Calculated properties

With HSE06 hybrid DFT, we obtain for BaRu<sub>2</sub>O<sub>6</sub>(0001) (space group P-31m) (half a plane of Ba termination above 3 O, from the bulk band edges) a CBM depth below vacuum of 1.84 eV. With HSE06 hybrid DFT, we obtain for the (112) surface of CaPdF4 (space group I4/mcm) (ending in F over 2 F, from the bulk band edges) a CBM depth below vacuum of 5.01 eV.